DFT results

[GLLB-SC] Cd2SeSO8 in Amm2: directionally averaged hole effective mass (harmonic mean) = 2.186 mₑ